[r²SCAN+rVV10] monoclinic LiN3 (lithium azide) in No. 12: minimal coincident interface area (MCIA) with Si(001) at 2% tolerance = 44 Å², misfit strain for the best simple lattice match to Si(001) = 20.0 %
[r²SCAN+rVV10 with HSE06 band edges] Nb3B4(001) [Immm] on HfO2(100) [Pca21] (remark: this method failed a lab check: a barrier's change between two metals on one substrate): n-type SBH = 1.77 eV, p-type SBH = 4.27 eV
[r²SCAN+rVV10] SnSe(010) [Cmcm] on a SnO2(100) [P42/mnm] substrate, coincidence cell 2: work of separation = 0.385 J m⁻², minimum distance across the interface d_min = 2.52 Å, dipole potential step across the interface = -1.32 eV
[r²SCAN+rVV10] NiAs(10-10) [P63/mmc] on a ScAl3(110) [Pm-3m] substrate: work of separation = 2.23 J m⁻², minimum distance across the interface d_min = 2.45 Å, work function of the film minus that of the substrate = 1.43 eV
[r²SCAN+rVV10] P-62m Pd2Si(11-21) on I4/mcm Nb5Si3(110): work of separation = 3.67 J m⁻², minimum distance across the interface d_min = 2.45 Å, work function of the film minus that of the substrate = 1.01 eV
[HSE06 + spin-orbit coupling] interface of In0.3125Al0.6875As0.3125Sb0.6875 with In0.3125Al0.4375Ga0.25As0.4375Sb0.5625 grown on GaSb(001): barrier height for electrons going from the first layer to the second layer = -0.446 eV, barrier height for holes going from the first layer to the second layer = -0.0118 eV, calculated band gap of the first layer = 1.34 eV, calculated band gap of the second layer = 0.880 eV
[HSE06 + spin-orbit coupling] interface of InP0.75As0.25 with Al0.1875In0.8125P grown on InP(001): barrier height for electrons going from the first layer to the second layer = 0.366 eV, barrier height for holes going from the first layer to the second layer = 0.216 eV, calculated band gap of the first layer = 1.09 eV, calculated band gap of the second layer = 1.68 eV
[r²SCAN+rVV10 with HSE06 band edges] film of CdSe(110) [F-43m] on CuCl(110) [F-43m]: barrier height for holes going from the film to the substrate = -0.750 eV, barrier height for electrons going from the substrate to the film = -1.72 eV
[r²SCAN+rVV10] (110)-oriented tetragonal Cl1 Cu2 Te1 surface in No. 122: E_surf = 0.23 J m⁻²
[r2SCAN meta-GGA] a-SiO2/(Ge,Mg)O_x/a-HfO2 (Ge:Mg = 50:50 in the interlayer) (remark: a learned potential made the glass): ΔV_th = -0.179 V, thickness gain = 2.05 Å, energy per cation with respect to the bulk crystalline oxide = 0.185 eV
[r2SCAN meta-GGA] Ca2SnO4 in Pbam: modulus of rigidity (G) = 71 GPa, Young's modulus of elasticity = 181 GPa
[r2SCAN meta-GGA] Zr3Ir electrode on amorphous HfO2 (remark: a learned potential made the glass): work function Φ of the detached electrode = 3.41 eV, unrelaxed work of separation = 3.61 J m⁻²
[r²SCAN+rVV10 with HSE06 band edges] film of TiNb3O6(11-20) [R-3] on CuInS2(101) [I-42d], coincidence cell 2: barrier height for holes going from the film to the substrate = -0.0286 eV, barrier height for electrons going from the substrate to the film = 0.131 eV
[r²SCAN+rVV10 with HSE06 band edges] Fm-3m ZrO2(110) on Fm-3m MgS(100), fit 2: barrier height for holes going from the film to the substrate = -1.92 eV, barrier height for electrons going from the substrate to the film = -0.760 eV
[r²SCAN+rVV10 with HSE06 band edges] Pm-3m ScPt3(110) on Fd-3m CoAl2O4(110), fit 2 (remark: this method failed a lab check: a barrier's change between two metals on one substrate): n-type SBH = 2.93 eV, p-type SBH = 2.16 eV
[r2SCAN meta-GGA] tetragonal Au3 Li3 Sn2 in No. 115: bulk modulus K = 68 GPa